Mg4Ca2Te3S3 (C2/m, no. 12) | WC (remark: doubtful: it includes the strain energy of another functional's geometry) | E_mix (ref. CaMg2S3 and CaMg2Te3, both P-3m1) 86.45 meV atom⁻¹